First-principles data

r2SCAN meta-GGA run on tetragonal SrNiIrP2 (I-4m2, tetragonal) finished: plasma energy = 4.50 eV, v_F,rms = 4.91 ×10⁵ m/s, figure of merit ρ_0λ = 12.7 ×10⁻¹⁶ Ω m², plasma frequency along the direction where it is lowest = 3.46 eV, Drude plasma energy (maximum over directions) = 4.94 eV, product of bulk resistivity and mean free path (ρ_0λ) along the optimal axis = 10.3 ×10⁻¹⁶ Ω m²
r2SCAN+rVV10 shifted to the HSE06 gap run on tetragonal ordered SnTe0.2Se0.8 (I4, tetragonal) finished: index of refraction at 589 nm for light polarized perpendicular to the c-axis = 5.36, c-axis refractive index at 589 nm = 4.36
r2SCAN meta-GGA run on Ca3ScZn4 (P4/mmm) finished: incompressibility = 45 GPa
r2SCAN meta-GGA run on trigonal FrZn2F6 (P-31m, trigonal) finished: wavelength at the reflectance minimum = 650 nm, reflectivity at the dip = 11 %
HSE06 hybrid DFT run on RbCaUBr6 (P-31c) finished: theoretical E_g (direct) = 3.30 eV
r2SCAN meta-GGA run on trigonal ordered Ba0.5Ca0.5MgGe (P-3m1, trigonal) finished: Bader volume averaged over Ba sites = 30.9 Å3, Bader volume averaged over Ca sites = 14.7 Å3, Bader volume averaged over Mg sites = 8.8 Å3, Bader volume averaged over Ge sites = 47.8 Å3
r2SCAN meta-GGA run on orthorhombic Ir2AgZn3 (Cmmm, orthorhombic) finished: reflectance at 450 nm = 51 %, reflectance at 550 nm = 57 %, reflectance at 633 nm = 57 %, reflectance at 650 nm = 57 %
r2SCAN meta-GGA run on orthorhombic NbMnGa (Imma, orthorhombic) (remark: metallic, and in good metals electrons carry most of the heat) finished: Pugh ratio (K/G) = 1.39, longitudinal sound velocity = 5.93 km/s, transverse elastic wave velocity v_t = 3.59 km/s, average speed of sound = 3.97 km/s, Debye temperature (Θ_D) = 478 K, minimum lattice contribution to the thermal conductivity = 1.2 W/(m K)
r2SCAN meta-GGA run on monoclinic ordered CaIrIn1.5Ga0.5 (Cm, monoclinic) finished: color coordinate L* = 76, CIELAB a* = 2, b* = 3, CIELAB chroma C* = 4
r2SCAN meta-GGA run on orthorhombic NdPdGa (Pnma, orthorhombic) finished: Ga quadrupolar coupling constant C_Q (absolute value) = 21.3 MHz, highest-frequency Ga NQR line = 10.9 MHz
r2SCAN meta-GGA run on La2RhPdAu (P21/m) finished: average interband ε₂ between 800 and 2500 nm = 31
r2SCAN meta-GGA run on orthorhombic ScHf3Rh4 (Pmmm, orthorhombic) finished: color coordinate L* = 69, CIELAB a* = 13, b* = 11, CIELAB chroma C* = 17
r2SCAN shifted to the HSE06 gap run on trigonal NaPdIO6 (P312, trigonal) finished: index of refraction at 589 nm for light polarized perpendicular to the c-axis = 2.39, c-axis refractive index at 589 nm = 2.00
r2SCAN meta-GGA run on CaMg5In2 (Immm) finished: electronic density of states at the Fermi level N(E_F) = 0.36 per eV per atom
r2SCAN meta-GGA run on tetragonal LaRh2B2N (I4/mmm, tetragonal) finished: electronic density of states at the Fermi level N(E_F) = 0.15 per eV per atom
r2SCAN meta-GGA run on Sc3Ni2Ru (P4/mmm) finished: Bader volume averaged over Sc sites = 10.5 Å3, Bader volume averaged over Ni sites = 20.2 Å3, Bader volume averaged over Ru sites = 23.0 Å3
r2SCAN+rVV10 run on K2UOS3 (Immm) finished: E(VB) − E(VB−1) = 0.41 eV
r2SCAN meta-GGA run on tetragonal Ba2Zn5Si3 (P4mm, tetragonal) (remark: metallic, and in good metals electrons carry most of the heat) finished: Pugh ratio (K/G) = 1.47, longitudinal sound velocity = 4.67 km/s, transverse elastic wave velocity v_t = 2.79 km/s, average speed of sound = 3.09 km/s, Debye temperature (Θ_D) = 335 K, minimum lattice contribution to the thermal conductivity = 0.76 W/(m K)
r2SCAN meta-GGA run on orthorhombic MoO(P2O7) (Pnma, orthorhombic) finished: electron effective mass for density of states calculations = 5.6 mₑ, CB effective density of states at room temperature = 3.3e+20 per cm³, CB1–CB2 separation = 0.00 eV, hole mass = 3.0 mₑ, hole density-of-states effective mass = 5.2 mₑ, valence band effective density of states N_v at room temperature = 3e+20 per cm³
r2SCAN+U run on double perovskite La2MnTiO6 finished: mean Mn spin moment together with the spin it induces in its surroundings = 5 Bohr magnetons
r2SCAN meta-GGA run on Sr2Pt3O8 (R-3m) finished: hydrostatic pressure coefficient of the energy gap = -4.1 meV/GPa, theoretical bandgap volume deformation potential α_V = 0.50 eV, theoretical hydrostatic deformation potential of the lowest direct gap (dE/d ln V) = -0.05 eV, modulus of hydrostatic compression = 123 GPa
r2SCAN meta-GGA run on monoclinic Hf2Ti4Ge3C3 (C2/c, monoclinic) finished: average Hf Bader charge = 1.74 e, average Ti Bader charge = 1.53 e, average Ge Bader charge = -1.08 e, average C Bader charge = -2.11 e
r2SCAN meta-GGA run on rhombohedral BaMg2Ag (R3m, rhombohedral) finished: ratio of absorption cross-section to particle volume for a small sphere suspended in water at wavelengths of 400 to 700 nm = 33 μm²/μm³, ratio of absorption cross-section to particle volume for a small sphere suspended in water at wavelengths of 700 to 1350 nm = 6.0 μm²/μm³
r2SCAN meta-GGA run on orthorhombic Hf3CuZn3 (Imm2, orthorhombic) finished: average Hf Bader charge = 1.19 e, average Cu Bader charge = -0.92 e, average Zn Bader charge = -0.88 e